Task: estimate the HSEsol result for the (110) surface of MnNiN2 in I-42d (4.5 Å film).
Answer: mean density of states in a window of roughly ±0.2 eV centred on E_F 0.400 states/eV per atom

Task: estimate the LDA result for the (10-10) Al3 Au2 Cu1 Hf3 surface in P-62m, no. 189 (17.5 Å thick film).
Answer: mean density of states in a window of roughly ±0.2 eV centred on E_F 0.556 states/eV per atom

Task: estimate the HSE06 result for the (001) P2 Pt5 surface in C2/c, no. 15 (7.3 Å thick film).
Answer: mean density of states in a window of roughly ±0.2 eV centred on E_F 0.406 states/eV per atom

Q: What does HSE06 give for the (11-20) Cu2 Ni1 Rh1 surface in R-3m, no. 166 (6.4 Å thick film)?
A: The mean density of states in a window of roughly ±0.2 eV centred on E_F is 0.242 states/eV per atom, the spin polarisation near the Fermi level is -15.72 % and the maximum site-projected spin moment is 1.094 μB.

Task: estimate the PBEsol result for the (010) surface of YWO4 in C2/c (10.9 Å film).
Answer: mean density of states in a window of roughly ±0.2 eV centred on E_F 0.632 states/eV per atom

Q: What does PBEsol give for the (110) ordered Mg0.2Zn0.8Rh surface in P4/mmm, no. 123 (4.2 Å thick film)?
A: The mean density of states in a window of roughly ±0.2 eV centred on E_F is 1.631 states/eV per atom.

Q: What does mTASK give for Al1 Cu1 Pt1 Ti1 in F-43m, no. 216?
A: The mean density of states in a window of roughly ±0.2 eV centred on E_F is 0.338 states/eV per atom and the average Fermi velocity is 3.058 10⁵ m/s.

Task: estimate the rVV10 result for a nanosheet of C1 Nb2 S1 Se1 in P3m1, no. 156 (2 layers thick).
Answer: mean density of states in a window of roughly ±0.2 eV centred on E_F 0.245 states/eV per atom

Task: estimate the SOGGA result for the (10-11) Sc2 Se1 surface in P63/mmc, no. 194 (8.9 Å thick film).
Answer: mean density of states in a window of roughly ±0.2 eV centred on E_F 1.212 states/eV per atom

Q: What does optB86b-vdW give for the (001) Ge1 Hf1 Ta1 surface in P4/nmm, no. 129 (22.2 Å thick film)?
A: The mean density of states in a window of roughly ±0.2 eV centred on E_F is 0.784 states/eV per atom.

Q: What does rMS-RPBEl give for the (110) surface of TiPdZn2 in F-43m (6.5 Å film)?
A: The mean density of states in a window of roughly ±0.2 eV centred on E_F is 0.822 states/eV per atom.

Q: What does r2SCAN+SOC give for the (001) surface of Ti5WRu6 in Immm (19.4 Å film)?
A: The mean density of states in a window of roughly ±0.2 eV centred on E_F is 0.556 states/eV per atom.

Q: What does PBEsol give for the (11-20) ordered Hf0.75Ti0.25As surface in P3m1, no. 156 (5.6 Å thick film)?
A: The mean density of states in a window of roughly ±0.2 eV centred on E_F is 0.498 states/eV per atom.

Task: estimate the PBEsol result for As1 La1 N1 Zn1 in P63mc, no. 186.
Answer: mean density of states in a window of roughly ±0.2 eV centred on E_F 0.954 states/eV per atom, G_VRH 23.78 GPa, Young's modulus (Voigt–Reuss–Hill average) 64.48 GPa, elastic stiffness c11 127.7 GPa, elastic stiffness c12 93.94 GPa and elastic stiffness c13 54.22 GPa

Task: estimate the HSE06 result for Ag1 Al2 Ti1 in P4mm, no. 99.
Answer: mean density of states in a window of roughly ±0.2 eV centred on E_F 0.432 states/eV per atom and average Fermi velocity 4.918 10⁵ m/s

Q: What does r2SCAN+SOC give for the (100) surface of CaLa2Pt2 in P4/mbm (7.9 Å film)?
A: The mean density of states in a window of roughly ±0.2 eV centred on E_F is 0.853 states/eV per atom.

Task: estimate the HISS result for C2 N2 Nb3 Ti1 in I4/mmm, no. 139.
Answer: mean density of states in a window of roughly ±0.2 eV centred on E_F 0.319 states/eV per atom

Task: estimate the optPBE-vdW result for a (0001) slab of Fe7 Ni2 (~7 Å thick ({111} of the parent cubic lattice), outermost Fe replaced by Co).
Answer: mean density of states in a window of roughly ±0.2 eV centred on E_F 1.066 states/eV per atom, spin polarisation near the Fermi level -72.40 % and maximum site-projected spin moment 2.697 μB

Task: estimate the r²SCAN result for the (001) surface of HfTi5Ga6 in Immm (11.9 Å film).
Answer: mean density of states in a window of roughly ±0.2 eV centred on E_F 0.749 states/eV per atom

Task: estimate the r2SCAN+SOC result for the (111) Ga3 Mg1 surface in Pm-3m, no. 221 (4.8 Å thick film) (remark: doubtful: the k-mesh, or the interpolation on it, may be too coarse).
Answer: mean density of states in a window of roughly ±0.2 eV centred on E_F 0.404 states/eV per atom

Q: What does PBEsol give for PtSn4-type IrSn4 (remark: doubtful)?
A: The mean density of states in a window of roughly ±0.2 eV centred on E_F is 0.395 states/eV per atom.

Task: estimate the optPBE-vdW result for the (001) surface of Cu4MnSe4 in I-42m (22.2 Å film).
Answer: mean density of states in a window of roughly ±0.2 eV centred on E_F 0.422 states/eV per atom, spin polarisation near the Fermi level 84.69 % and maximum site-projected spin moment 3.356 μB

Task: estimate the mBEEF result for the (10-10) C1 Hf1 Nb1 Sn1 surface in P63mc, no. 186 (8.4 Å thick film).
Answer: mean density of states in a window of roughly ±0.2 eV centred on E_F 0.693 states/eV per atom

Task: estimate the HSE06 result for the (100) surface of CaPdBi in Pnma (14.8 Å film).
Answer: mean density of states in a window of roughly ±0.2 eV centred on E_F 0.339 states/eV per atom